DFT results

the oxygen-vacancy–nitrogen complex near the interface of o-HfO2(100) grown on a-SiO2 (in orthorhombic HfO2, 0.7 Å from interface 1) was studied in TASK (remark: one site in one model; the defect moves or rebonds away from this site; includes a wider rearrangement of the stack; the same calculation in HSE06 missed its lab check), where its trap level Et(+3/+2) referenced to EV of orthorhombic HfO2 equals 1.52 eV.